We ran hybrid DFT (HSE06) on B2NP (space group I-42d) (+2% uniaxial strain along [100]) and found that its calculated band gap is 3.15 eV.

When the copper molybdenum bromide Cu2MoBr6 (space group No. 148) (under biaxial strain of +1.2% in the (0001) plane) is calculated with HSEsol, the net moment is 0.22 μB/atom.